DFT results

Formula  Symmetry  System  Method  Remark  Result
alpha-quartz SiO2  #154  Ir interstitial defect, μ_tot(q = 0) = 1 μB, μ_tot(q = -1) = 0 μB  r2SCAN  -  configuration-coordinate difference ΔQ between the q = 0 and q = -1 equilibrium geometries 6.20 amu^½ Å; largest single-atom relaxation between charge states 0 and -1 0.40 Å
clean (2×4)-reconstructed (001) surface of InP with mixed dimers  -  reaction Sb(CH3)3(g) → Sb(CH3)2* + CH3* (dissociative adsorption; Sb(CH3)2 goes to the In atom and CH3 to the P atom) at the two atoms of one dimer (bare In and bare P), slab model with a 2.77 nm² lateral cell  HSE06-D3(BJ)//r2SCAN+rVV10  not checked against measurements  ΔE_ads before reaction (negative if bound) -0.99 eV; reaction energy relative to the separated reactants -1.37 eV
amorphous indium gallium zinc oxide (In:Ga:Zn = 4:2:3 in atomic ratio) with interstitial hydrogen  -  electron chemical potential at the CBM, 24 sampled sites that can bind excess electrons  r2SCAN  a learned potential made the glass  fraction of sites for which q = +1 is the stable charge state 100 %
CHOH* dissociation into CH* and OH* on Ru(10-15)  -  -  RPBE//rev-vdW-DF2  not checked against measurements  reaction energy E_rxn, non-interacting separate adsorbates -1.28 eV
clean Si0.5Ge0.5(001)-2×1, strained to the lattice of Si (−2.0%)  -  reaction AsH3(g) → AsH2* + H* (dissociative adsorption; AsH2 goes to the Ge atom and H to the Si atom) at the two atoms of one dimer (bare Si and bare Ge), 2.36 nm² cell  rev-vdW-DF2//r2SCAN+rVV10  r2SCAN+rVV10 missed its lab check on barriers; a higher saddle may lie on the way; one random arrangement of the alloy; the adsorbed state is at another site  activation energy from the adsorbed state 1.09 eV
an isolated pair of neutral Na and Ba atoms  -  lowest electronic state found, spin-unrestricted  scalar-relativistic LDA  unlike r2SCAN's  number of unpaired electrons (n_α − n_β) at r = 0.5 Å 3; number of unpaired electrons (n_α − n_β) at r = 0.9 Å 1
TiN  #225  bound H–vacancy pair, with the vacancy on the N site,, H coordinated by 6 Ti  r2SCAN+rVV10 on rescaled r2SCAN geometries  not checked against measurements  interstitial H–vacancy binding energy without zero-point correction (positive = attractive) 2.86 eV; vacancy trap binding energy for the hydrogen interstitial (attraction positive, r2SCAN ZPVE included) 2.95 eV
B in place of one Co atom 4.1 Å below the Al/Co-terminated CoAl(110) surface  -  -  rev-vdW-DF2  run without spin, though it may be magnetic  height of the boron atom over the uppermost atoms of the pristine surface -3.69 Å; off-centre displacement of the boron atom 0.58 Å; shortest B–Al distance 2.16 Å; shortest B–Co distance 2.42 Å; q_Bader(B) -1.48 e; maximum host-atom displacement 0.26 Å
gas-phase dissociative electron attachment e⁻ + Ge(vinyl)2 → Ge(vinyl) + C2H3⁻  -  -  CCSD(T)//ωB97X-D3(BJ)  not checked against measurements  thermochemical onset at 0 K 2.58 eV
free-standing Hf0.5Zr0.5O2 slab (parent phase: monoclinic P21/c, orientation: (111), cation layers: 5)  -  Hf and Zr ordered in alternating planes, 4 × (O → NH) per face per 49 Å² surface cell  r2SCAN+rVV10  not checked against measurements; sensitive to the arrangement of H  layer-averaged cation Bader charge (cation layer 1, numbered from the side with the higher vacuum level) 2.54 e; layer-averaged cation Bader charge (cation layer 2, numbered from the side with the higher vacuum level) 2.65 e; layer-averaged cation Bader charge (cation layer 3, numbered from the side with the higher vacuum level) 2.66 e; layer-averaged cation Bader charge (cation layer 4, numbered from the side with the higher vacuum level) 2.66 e; layer-averaged cation Bader charge (cation layer 5, numbered from the side with the higher vacuum level) 2.54 e
Br-terminated Ge(111)  -  reaction H2(g) + Br* → H* + HBr(g) (exchange with a surface group; the two bonds swap partners) at a surface Ge atom, slab model with a 1.25 nm² lateral cell  HSE06-D3(BJ)//r2SCAN+rVV10 with a CCSD(T) cluster correction  not checked against measurements; a higher saddle may lie on the way  activation energy from the adsorbed state 1.85 eV; E_TS relative to separated reactants 2.42 eV; reverse reaction barrier relative to the adsorbed product state 2.02 eV; energetic span of the reaction path, desorption included (largest rise from any state to a later one) 2.42 eV
substitutional N at the O site in a-InGaZnO with In:Ga:Zn = 1:2:1  -  3-fold O site, pre-defect distances 1.87/1.91 Å to Zn and 1.99 Å to In  r2SCAN  a learned potential made the glass; not checked against measurements, and a related check on crystals missed; a single hole may be bound too weakly; one site in one model; includes a lasting rearrangement of the glass  correlation energy U 0.38 eV